DFT results

crystal; symmetry; functional; electron effective mass m* [m_0]
Al1 Na1 Po2; I4/mcm; r2SCAN+rVV10; 0.27